Simulation summary

An O atom (in C6O6W; bonded to C, and to Hf of the surface) of reacted W(CO)6 (turned into C6H2NO6W (with NH2 from the slab, on Hf)) on aminated monoclinic HfO2(001), with 3.8 bridging NH2 and 3.8 bridging OH per nm² (coverage 0.95 per nm²) was studied in r2SCAN+rVV10 (remark: the surface is metastable, as it has a lower form; other products may be lower), where its length of the O–C bond equals 1.17 angstrom, its oxygen–hafnium bond distance to the surface equals 2.57 angstrom and its vertical offset Δz from the highest non-H atom of the pre-adsorption surface equals 1.0 angstrom.